We ran optB86b-vdW on a 4-layer stack of InSe in AbbA BccB AbbA BccB stacking (sites lettered from the bottom, anions in capitals) (remark: not checked against measurements) and found that its mean electrostatic potential at the atomic positions in layer 2 referenced to that in layer 1 (bottom layer counted first) is 9.4 mV, its mean electrostatic potential at the atomic positions in layer 3 referenced to that in layer 2 (bottom layer counted first) is 12.1 mV and its mean electrostatic potential at the atomic positions in layer 4 referenced to that in layer 3 (bottom layer counted first) is -29.6 mV.
We ran r2SCAN+rVV10 on a (001)-oriented TiO2/GeO2 superlattice in the rutile structure (7 and 1 cation planes in turn, stress-free, space group C2/m) (remark: not checked against measurements) and found that its oxygen character of the valence-band-edge states is 0.98, its Ti contribution to the conduction band minimum is 0.90 and its O contribution to the conduction band minimum is 0.06.
When Fe_4 on clean monoclinic HfO2(-111) (lowest form found, unreacted with the surface) is calculated with PBEsol (remark: the same calculation in r2SCAN+rVV10 missed its lab check; rests on an intact structure that is metastable against reacting with the surface), the E_b = [n E_adatom/slab − E_cluster/slab − (n − 1) E_slab]/n is 1.53 eV and the reaction energy for cluster(N) → cluster(N−1) + isolated adatom, all adsorbed is 2.22 eV.
When the cleavage of chain-like *C6 into 2 *CCC on the Si-terminated (10-12) facet of TaSi2 (chain-C6: a chain of bare carbon atoms) is calculated with harmonic transition-state theory on RPBE//rev-vdW-DF2 (remark: the surface itself rearranges; a much lower path may exist), the 200 °C forward rate constant, log10(k/s⁻¹) is -1.5, the 300 °C forward rate constant, log10(k/s⁻¹) is 1.3, the 400 °C forward rate constant, log10(k/s⁻¹) is 3.3 and the log10 of the reverse rate coefficient in s⁻¹ per surface site at 300 °C, for unit coverages of the reacting species is -2.3.
We ran HSE06 ΔSCF on r2SCAN+rVV10 geometries on a C atom (bonded to 3 H and C; C-C 1.51 Å) of intact adsorbed AlMe2(OiPr) on pristine am-InGaZnO4 surface (coverage 0.86 per nm²) (remark: not checked against measurements; one small patch, and a learned potential made the glass) and found that its chemical shift of the C 1s binding energy against C with 3 H and one C as neighbours in the free AlMe2(OiPr) molecule is 0.22 eV.
We ran scalar-relativistic r2SCAN on an isolated B⁰–Re⁰ atom pair (lowest electronic state found, spin-unrestricted) and found that its mean-square total spin ⟨S²⟩ at a distance of 1.1 Å is 2.35, its mean-square total spin ⟨S²⟩ at a distance of 1.2 Å is 2.28, its mean-square total spin ⟨S²⟩ at a distance of 1.3 Å is 2.40, its mean-square total spin ⟨S²⟩ at a distance of 1.4 Å is 2.59, its mean-square total spin ⟨S²⟩ at a distance of 1.5 Å is 2.76 and its mean-square total spin ⟨S²⟩ at a distance of 1.6 Å is 2.90.
We ran HSE06 on r2SCAN geometries on an O atom (bonded to 4 In at 2.13 to 2.22 Å) in amorphous-phase In2O3 (defect-free, quenched sample 2) (remark: such values missed their lab check; a learned potential made the glass) and found that its ¹⁷O QCC (C_Q) is 1.33 MHz.
When the gas-phase dissociative ionization e⁻ + MoCl2(OMe) → MoCl(OMe) + Cl⁺ + 2 e⁻ is calculated with r2SCAN-D4//ωB97X-D3(BJ) (remark: not checked against measurements), the thermochemical onset at 0 K is 17.31 eV.
We ran transition-state theory on rev-vdW-DF2//r2SCAN+rVV10 (no better than guessing on published processes) on the initial uptake of tricarbonyl(trimethylenemethane)ruthenium after the inhibitor trimethoxy(propyl)silane (100 Pa; a layer with a one-molecule gap in each cell wherever it stays) on OH-terminated amorphous WO3 (4.1 groups/nm², a model for natively oxidized W) compared to OH-terminated amorphous SiO2 (4.1 groups/nm²) (precursor at 10 Pa) (remark: this method missed its lab check on sticking probabilities; first steps on ideal surfaces, not a film's selectivity; one patch of a glass that a learned potential made; the limits are for a further step that takes 1 s or no time; the reference surface relaxed to a lower form; the slab has a lower form; this approach missed its lab check on selectivity; uptake on oxidised W is rough) and found that its lower-bound log₁₀ uptake-rate ratio, oxidised W/SiO2, at 150 °C is -6.6, its lower-bound log₁₀ uptake-rate ratio, oxidised W/SiO2, at 250 °C is -7.9, its lower-bound log₁₀ uptake-rate ratio, oxidised W/SiO2, at 350 °C is -8.0, its upper bound of the log10 uptake-rate ratio of oxidised W to SiO2 at 150 °C is 0.9, its upper bound of the log10 uptake-rate ratio of oxidised W to SiO2 at 250 °C is 3.0 and its upper bound of the log10 uptake-rate ratio of oxidised W to SiO2 at 350 °C is 4.7.
We ran HSE06-D3(BJ)//r2SCAN+rVV10 on the reaction O-H* + HfCp(NMe2)3 → O-Hf(C5H5)(NMe2)2* + HNMe2 (HfCp(NMe2)3 = (cyclopentadienyl)tris(dimethylamido)hafnium) at a full inhibitor layer of (dimethylamino)trimethylsilane (bound by SiMe3(NMe2) + H* → SiC3H9* + C2H7N; 2.8 per nm²), less one molecule per cell, on non-crystalline SiO2 with 4.1 surface OH groups per square nanometer (1.45 nm² cell) (remark: not checked against measurements; one patch of a glass that a learned potential made; the slab has a lower form) and found that its E_TS − E(separated reactants) is -0.58 eV, its barrier height measured from the adsorbed state is 0.25 eV, its ΔE‡ shift of the TS level by the inhibitor (inhibited − uninhibited, best site on each) is 1.09 eV, its reaction energy with the products still adsorbed, referenced to the separated reactants is -1.00 eV and its reaction energy to the fully separated products, referenced to the separated reactants is -1.08 eV.
We ran RPBE ΔSCF on r2SCAN+rVV10 geometries on a surface O atom (bonded to 2 Ru, and to Hf of the adsorbate; 0.5 Å above the adsorbate-free surface's top heavy atom) beside intact adsorbed HfBr4 on Ru(0001), with a quarter layer of O in hcp hollows (2×2) (coverage 0.99 per nm²) (remark: its lab check passed, but had no case like this; partly dissociated, with a bond stretched by over 18%; a bond of the surface opens) and found that its O 1s binding energy (referenced to the Fermi level, calibrated to one measured line) is 530.02 eV.
When tetragonal (P42/nmc) Hf0.5Zr0.5O2 with Y on 12.5% of the cation sites and compensating vacancies on 3.12% of the O sites (clamped to the polar phase's (001) plane at 0% biaxial strain, in its own lowest orientation, one quasi-random Hf14Zr14Y4O62 cell) is calculated with r2SCAN+rVV10 (remark: not checked against measurements; the tetragonal cell is distorted, and is tetragonal only on average), the ⟨ε_∞⟩ is 4.75.
When the formation of the HfF3⁺/OH⁻ ion pair in electron collisions with free HfF3(OH) molecules is calculated with CCSD(T)//ωB97X-D3(BJ) (remark: not checked against measurements), the thermochemical onset at 0 K is 12.07 eV.
We ran r2SCAN on substitutional N on the O site in amorphous Ga-Zn-O (Ga:Zn = 5:1) (at an O site originally bonded to Ga at 1.83 Å, Ga at 1.84 Å, Ga at 1.92 Å) (remark: a learned potential made the glass; not checked against measurements, and a related check on crystals missed; a single hole may be bound too weakly; one site in one model) and found that its (+/0) thermodynamic transition level below the conduction band edge is 1.84 eV, its (0/-) thermodynamic transition level below the conduction band edge is 1.61 eV, its (+/0) thermodynamic transition level above the valence band edge is 0.31 eV and its (0/-) thermodynamic transition level above the valence band edge is 0.54 eV.
We ran B3LYP-D4/C-PCM on TS3 for Si–N cleavage in SiF3-N(SiH3)2 (Si3N4 cluster model) by H2PO4⁻ in water (3 further explicit waters, etchant at 1 mol/L, associative path; at this point: Si-O forms) and found that its Si-N bond distance (bond to the leaving group) is 1.752 Å, its imaginary-mode frequency ν_i (magnitude) is 83 cm^-1, its d(Si–O) of the forming bond is 2.891 Å and its entering group–reaction centre–leaving group angle is 79 deg.
We ran r2SCAN on an Co atom dissolved interstitially in amorphous CaMgSi2O6 (charge 0, mean over cells' lowest sites) (remark: not checked against measurements; a learned potential made the glass) and found that its solution energy with respect to elemental bulk Co is 2.52 eV and its dissolution energy with respect to a free Co atom is -2.10 eV.
We ran optB88-vdW//rev-vdW-DF2 on the reaction CHNH2* → NH2* + CH* on Si-terminated TiSi(210) (axes b < c < a) (remark: the same calculation in rev-vdW-DF2 missed its lab check) and found that its activation energy from the adsorbed reactant is 1.03 eV.
We ran r2SCAN on a Zn atom (bonded to 3 O; 2.88 Å from the defect) at an O vacancy (charge 0; the missing O was bonded to 1 In, 1 Ga and 1 Zn; nearest metals Zn at 1.7 Å, In at 1.8 Å, Ga at 2.4 Å, Zn at 2.9 Å and In at 3.2 Å) in amorphous In-Ga-Zn oxide (In:Ga:Zn = 2:1:2) (remark: not checked against measurements; a learned potential made the glass; with the core hole its sign may differ) and found that its Zn 1s binding energy shift in the initial-state approximation, relative to the Zn mean in the pristine film is 0.21 eV and its initial-state Zn 1s core-level binding energy shift relative to the same atom in the defect-free structure is -0.05 eV.
We ran B2GP-PLYP-D3(BJ)//ωB97X-D3(BJ) on the gas-phase dissociative electron attachment e⁻ + Fe(O2CH) → Fe⁻ + O2CH (remark: not checked against measurements; a ground state's spin is unsure) and found that its thermochemical onset at 0 K is 3.76 eV.
When CH2CHCH2 on Mo(321) is calculated with RPBE//rev-vdW-DF2 (remark: the same calculation in rev-vdW-DF2 missed its lab check), the formation energy relative to CH4(g) and H2(g) is 2.05 eV.
We ran RPBE on r2SCAN geometries on substitutional nickel (Ni_{Re}) in Re in #194 (remark: not checked against measurements) and found that its Ni defect formation energy (reference: elemental bulk Ni) is 0.01 eV.
We ran r2SCAN ΔSCF on a fluorine–tin defect pair (F_{i}–Sn_{Si}) in c-Si (charge -1, atom: F with 1 Si at 1.82 Å, part of the defect) (remark: such values missed their lab check, which had only other elements; one k-point can split like atoms by about 0.3 eV) and found that its F 1s core-level binding energy shift relative to interstitial F in charge state +1 is -4.31 eV, its F 1s initial-state CLS vs. F_i (q = +1) is -3.66 eV and its final-state contribution to the F 1s core-level shift relative to interstitial F in charge state +1 is -0.65 eV.
When the reaction [C2H3O2]* + HfCl4 → Cl* + [C2H3O2]HfCl3* at a full inhibitor layer of acetic acid (bound by AcOH → C2H3O2* + ½ H2; 6.8 per nm²), less one molecule per cell, on bare Co(0001) surface (1.47 nm² cell) is calculated with r2SCAN+rVV10 (remark: not checked against measurements; from a constrained structure, not a true saddle), the E_TS − E(separated reactants) is -1.88 eV and the barrier height measured from the adsorbed state is 0.40 eV.
We ran RPBE//rev-vdW-DF2 on Si3H8 on Si-terminated NiSi2(111) (remark: the same calculation in rev-vdW-DF2 missed its lab check) and found that its chemisorption or physisorption energy (negative if bound) is 0.29 eV and its formation energy relative to SiH4(g) and H2(g) is 0.49 eV.
We ran harmonic transition-state theory on rev-vdW-DF2 on CH3NH2* → CH3NH* + H* on the Al-terminated Al3Ta(110) surface (remark: this method missed its lab check on barriers) and found that its 200 °C forward rate constant, log10(k/s⁻¹) is 3.0, its 300 °C forward rate constant, log10(k/s⁻¹) is 4.8, its 400 °C forward rate constant, log10(k/s⁻¹) is 6.1 and its log10 of the fraction of gas-phase collisions with the surface that lead to reaction at 300 °C is -2.8.
We ran r2SCAN + one-dimensional multiphonon theory with HSE06 coupling on cadmium substituting for silicon (Cd_{Si}) in beta-Si3N4 in #176 (net spin 1 μB at charge -1 and 0 μB at charge -2) (remark: from an extrapolated curve; such values missed their lab check badly, and real capture can be far faster) and found that its direct multiphonon hole capture cross-section at room temperature, charge state -2 is 3.5e-14 cm².
When interstitial Zn in wurtzite AlN in P63mc (in the lowest form on its migration path) is calculated with r2SCAN (remark: a rival form or path lies close; not checked against measurements), the defect relaxation volume in charge state +2 at E_F = E_VBM is 12.1 Å^3 and the Ω_rel for q = +2 with E_F at the conduction-band minimum is 25.6 Å^3.
When the gas-phase reaction MoOF4 + Si(NH2)4 → Mo(OSi(NH2)3)(NH2)F4 (second reactant: a molecular model of an amino group; surface modeled: silicon nitride) is calculated with transition-state theory with Eckart tunneling on PBE0-D3(BJ)//ωB97X-D3(BJ) (ωB97X-V for some structures) (remark: not checked against measurements; part of the path wasn't followed, so the barrier may be higher), the common logarithm of the high-pressure limiting rate coefficient in cm³ molecule⁻¹ s⁻¹ at 100 °C is -23.9, the common logarithm of the high-pressure limiting rate coefficient in cm³ molecule⁻¹ s⁻¹ at 200 °C is -22.1, the common logarithm of the high-pressure limiting rate coefficient in cm³ molecule⁻¹ s⁻¹ at 300 °C is -20.8 and the common logarithm of the high-pressure limiting rate coefficient in cm³ molecule⁻¹ s⁻¹ at 400 °C is -19.9.
We ran RPBE//r2SCAN+rVV10 on the reaction Mo(NtBu)2(NMe2)2 → C12H29MoN4* + H* (by C-H scission; Mo(NtBu)2(NMe2)2 = bis(tert-butylimido)bis(dimethylamido)molybdenum) on bare W(110) (1.48 nm² cell) (remark: r2SCAN+rVV10 missed its lab check on barriers) and found that its barrier height measured from the adsorbed state is 0.44 eV and its E_TS − E(separated reactants) is -0.10 eV.
When the gas-phase protolysis InF3 + HI → InF2I + HF is calculated with PW6B95-D3(BJ)//ωB97X-D3(BJ), the enthalpy change of the reaction at 298 K is -98.7 kJ/mol.
When magnesium-doped Hf0.5Zr0.5O2, antipolar orthorhombic phase (Pbca), 6.25% of cation sites doped, 3.12% of oxygen sites vacant as compensation (stress-free, one quasi-random Hf15Zr15Mg2O62 cell) is calculated with r2SCAN+rVV10, the volume per cation is 33.19 Å^3.
We ran optB88-vdW//rev-vdW-DF2 on the reaction AlH3I* → AlH3* + I* on Al-terminated γ-TiAl(110) (remark: this method puts whole depositions too far uphill; a bond is so stretched that an adsorbate may be little more than its pieces) and found that its reaction energy for separately adsorbed reactants and products is 0.50 eV.